Calculated properties

CrB-type CaSi (Cmcm), (100) surface, 11.2 Å film by LDA (remark: doubtful: it includes the strain energy of another functional's geometry) -> surface energy 1.20 J/m2
CdZnSnGeO6 (R3), neutral Sn interstitial, 40-atom cell by PBE -> calculated widest gap near the Fermi level 1.123 eV, calculated gap between filled and empty levels 1.123 eV
MnFeS2O8 (C2/m, No. 12) by PBEsol -> net magnetic moment 0.75 μB/atom
PtNi3Si4 (platinum nickel silicide) (Pm, No. 6) by r²SCAN -> density of states within about 0.4 eV of the Fermi level 0.263 states/eV per atom
K2La2Si3CO12 (Pm, No. 6) by PBEsol -> mean distance from C to its 3 nearest neighbours 1.302 Å, mean distance from Si to its 3 nearest neighbours 1.582 Å
CdZnTe2 (cadmium zinc telluride) (P3m1, No. 156) by r²SCAN -> formation energy -0.54 eV/atom
Ga4AlAs5 (gallium aluminum arsenide) (Cm, No. 8), (010) surface plane, film 6.1 angstroms in thickness by PBE0@PBE -> ionization energy 5.84 eV
RbC2N3, slab model of the (100) surface, t ≈ 9 Å, outermost N atoms replaced with P by PBEsol -> ionization energy 5.18 eV
CsRbZrCl6 (F-43m), neutral Li interstitial, 36-atom cell by PBEsol (remark: doubtful) -> net spin moment of the cell 0.000 μB, largest spin moment on one atom 0.000 μB
Zr3O (zirconium oxide) (P6322, No. 182), neutral V_Zr, 24-atom supercell by PBEsol -> mean outward shift of the defect site's first shell of neighbours 0.105 Å, largest shift of a host atom 0.126 Å
SnPtS2Se2 (Pm, No. 6), freestanding sheet, 2-layer by LDA -> cleavage energy 0.26 J/m2
Fe2O3 (iron oxide) (R-3c, No. 167), (0001) surface plane, film 8.9 angstroms in thickness by PBE -> work function 3.96 eV; vs observed: work function = 5.4 eV (α, single crystal, (0001) face, polished and annealed)